First-principles data

Calculations on the Y-Co-Ga compound YCoGa₃ (space group Pm3̄m) with r2SCAN meta-GGA yield an ε1 at 633 nm of 8.3 and an imaginary part of the dielectric function at 633 nm of 28. Calculations on WMo3Se8 (space group P-6m2) with GW (G0W0 from r2SCAN) yield a computed direct gap Eg^dir of 1.72 eV, a spectral weight of the quasiparticle peak at the VBM of 0.75, a renormalisation factor Z at the conduction-band minimum of 0.76, a bandgap calculated with spin–orbit coupling (SOC) of 1.26 eV and a computed spin-orbit-corrected direct band-gap energy of 1.47 eV. Calculations on Zr2SbAs (space group P63/mmc) with r2SCAN meta-GGA yield a shear modulus μ of 63.6 GPa, an E of 161 GPa, a Poisson's ratio ν of 0.26, a calculated density of 7.03 g/cc, a hydrostatic bulk modulus of 113 GPa and a universal elastic anisotropy index of 0.99. Calculations on Mg₃MoO₆ (magnesium molybdenum oxide) (space group R3) with r2SCAN shifted to the HSE06 gap yield a photon energy at which the direct absorption coefficient reaches 1 μm⁻¹ of 4.02 eV, a computed absorption onset relative to the band gap of 0.17 eV, a photon energy at which the direct absorption coefficient reaches 10 μm⁻¹ of 4.09 eV, a direct absorption coefficient at 589 nm of 0.00 per μm and a theoretical maximum power conversion efficiency of a 0.5 μm thick solar cell from direct absorption of 0.0 %. Calculations on AcScMgGe₂ (actinium scandium magnesium germanide) (space group I4̄m2) with HSE06 hybrid DFT yield a computed band gap of 0.00 eV. With r2SCAN meta-GGA, we obtain for La₂NiPtN (lanthanum nickel platinum nitride) (space group P4/mmm) a mean imaginary part of the interband dielectric function from 800 to 2500 nm of 17. Calculations on RaAgO₂ (radium silver oxide) (space group P4/mmm) with r2SCAN meta-GGA yield a color coordinate L* of 55, a color coordinate a* of 21, a CIELAB b* (+ yellow, − blue) of 22 and a CIE 1976 a,b chroma of 30. Calculations on MgPt6Ga8 (space group R-3) with r2SCAN meta-GGA yield an elastic stiffness constant C11 of 209 GPa, an elastic stiffness constant C12 of 107 GPa, an elastic stiffness constant C13 of 116 GPa, an elastic stiffness constant C33 of 255 GPa, an elastic stiffness constant C44 of 48.3 GPa and an elastic stiffness constant C14 of -0.2 GPa. With r2SCAN meta-GGA, we obtain for Ti3Cu4Si2 (space group P-62m) a reflectivity (450 nm) of 47 %, a reflectivity (550 nm) of 57 %, a reflectivity (633 nm) of 58 % and a reflectivity (650 nm) of 58 %. With r2SCAN meta-GGA, we obtain for the Ta-Pt-Zn compound TaPt₉Zn₂ (space group P4/mmm) a n(Ta 5d) per atom summed over filled states of 3.8, an occupied Ta 5d band center relative to the Fermi level of -4.05 eV, a n(Pt 5d) per atom summed over filled states of 9.0, an occupied Pt 5d band center relative to the Fermi level of -3.54 eV, a n(Zn 3d) per atom summed over filled states of 10 and an occupied Zn 3d band center relative to the Fermi level of -7.02 eV. With r2SCAN meta-GGA, we obtain for Cu₁₃Si₂ (copper silicide) (space group P1̄) a ρ × λ (worst axis) of 11.9 ×10⁻¹⁶ Ω m². Calculations on KPaOS₂ (space group P4/mmm) with r2SCAN meta-GGA yield an average QTAIM atomic volume of K of 21.2 Å³, an average QTAIM atomic volume of Pa of 17.8 Å³, an average QTAIM atomic volume of O of 16.4 Å³ and an average QTAIM atomic volume of S of 32.4 Å³. With r2SCAN meta-GGA, we obtain for the Sc-Pd-Au compound ScPd₃Au₃ (space group R3̄) a Sc–Pd nearest-neighbor distance of 2.75 Å and a Pd–Au nearest-neighbor distance of 2.81 Å. With r2SCAN meta-GGA, we obtain for the Y-Fe-Ni compound YFeNi (space group Imma) a Ni quadrupolar coupling constant CQ (absolute value) of 5.33 MHz and a highest NQR transition frequency for Ni of 3.02 MHz. Calculations on Ti₂WGe₂ (titanium tungsten germanide) (space group P4/mbm) with r2SCAN meta-GGA yield a heat of formation of -0.51 eV per atom. Calculations on Sc2MgCu2Au2Al (space group P-4m2) with r2SCAN meta-GGA yield an ε1 at 633 nm of -7.2 and an imaginary part of the dielectric function at 633 nm of 9.6.